Simulation summary

| Crystal | Case | Theory | Remark | Intrinsic activation energy (adsorbed state to transition state) [eV] | E_TS relative to the separated reactants [eV] | E_a,rev (from adsorbed products) [eV] | Overall ΔE‡ including the desorption step (greatest rise from any state to any that follows it) [eV] |
|---|---|---|---|---|---|---|---|
| SiO2(101) (α-cristobalite, 4.9 single silanols/nm²) | reaction Ge-O-H* + GaMe3 → Ge-O-GaMe2* + CH4 (next cycle's ligand exchange; following O-H* + GeCl4 → O-GeCl3* + HCl and then O-GeCl3* + H2O → O-GeCl2(OH)* + HCl and then O-GeCl2(OH)* + H2O → O-GeCl(OH)2* + HCl and then O-GeCl(OH)2* + H2O → O-Ge(OH)3* + HCl; the grafted Ge is bonded to one O of the surface), simulation box cross-sectional area: 1.63 nm2 | HSE06-D3(BJ)//r2SCAN+rVV10 | r2SCAN+rVV10 missed its lab check on barriers | 0.78 | -0.05 | 1.51 | 0.78 |